acetic acid adsorbed on Si(100)-(2×1), with one H on each dimer atom, adsorbed without dissociation, 0.85/nm²
functional: HSE06-D3//r²SCAN+rVV10
remark: not checked against measurements; at best metastable, as a reacted form is lower in r2SCAN+rVV10
adsorption energy (negative if bound): -0.36 eV

F-for-O substitution in amorphous In-Ga oxide with 2 In to every 1 Ga, Fermi level at the conduction band edge, reference states ½F2 and ½O2, oxygen site with original nearest neighbors Ga (1.90 Å) and In (2.14, 2.20, 2.43 Å)
functional: hybrid DFT (HSE06)
remark: a learned potential made the glass; not checked against measurements; one site in one model; includes a lasting rearrangement of the glass
formation energy (charge -1): 2.27 eV

cubic boron nitride, interstitial Mg (Mg_i), charge state +2, free-carrier scattering neglected
functional: r²SCAN + T-matrix and Boltzmann transport
remark: this method missed its lab check on dopants that give free carriers; the defect's scattering is probably a little low
threshold defect concentration (lowering the lattice thermal conductivity at 300 K by 10%): 2.7e+18 cm⁻³
threshold defect concentration (lowering the lattice thermal conductivity at 300 K by 50%): 4.3e+19 cm⁻³

TaC (tantalum monocarbide) [No. 225], Cu diffusion by exchange with a vacancy, substitutional on the Ta site, paired with a Ta vacancy, chemical potentials limited by the elemental phases or spontaneous vacancy formation, competing compounds neglected
functional: optB86b-vdW on r²SCAN geometries
remark: the same calculation in r2SCAN missed its lab check; diffusion in real samples may be far faster
activation energy of diffusion with equilibrium vacancies (Ta-rich): 7.34 eV
activation energy of diffusion with equilibrium vacancies (C-rich): 6.74 eV

a-SiO2 with 4.1 OH/nm², etch step (*O)2Si(OH)2 + HCl(g) → (*O)SiCl(OH)2 + *OH (HCl breaking the Si-O back bond), four-coordinate silicon site, initial bond distances to oxygen 1.60, 1.63, 1.64 and 1.64 Å, 1.45 nm² cell
functional: ωB97M-V//r²SCAN+rVV10
remark: r2SCAN+rVV10 missed its lab check on barriers; one patch of a glass that a learned potential made; one site of one small amorphous model; the surface is metastable, as it has a lower form
activation barrier (from the adsorbed state): 1.45 eV
transition-state energy (relative to the separated reactants): 1.13 eV
reverse barrier: 1.08 eV
overall barrier (largest rise from any state to a later one): 1.45 eV

gas-phase dissociative ionization e⁻ + SnMe3(NCO) → SnMe3⁺ + NCO + 2 e⁻
functional: ωB97M-V//ωB97X-D3(BJ)
remark: not checked against measurements
thermochemical threshold energy at 0 K: 10.49 eV

a-InGaZnO4 (low density, 5.24 g/cc), O atom (neighbours Ga at 1.82 Å (which has 4 O), In at 2.15 Å (6 O), In at 2.18 Å (5 O)), pristine structure from quench run 4
functional: DFT (r2SCAN)
remark: not checked against measurements; a learned potential made the glass
initial-state O 1s binding-energy shift (relative to its element's mean in the defect-free film): -0.49 eV

β-Si3N4(0001) with surface densities of 6.0 nm⁻² for NH2 and 6.0 nm⁻² for NH, band of the Si-N stretch of NH2 bonded to Si (mixed with the motion of the slab's own bonds; one mode per cell) at the reacting site after the step N-H* + Hf(NEtMe)4 → N-Hf(NEtMe)3* + HNEtMe, 1.5 nm² per periodic cell
functional: r²SCAN+rVV10
remark: the product may have lower forms
mean length of the stretching bonds: 1.713 Å
Cartesian force constant between the bond's two atoms (along the bond): 21.6 eV/Å²
share of the named motion in the band: 49 %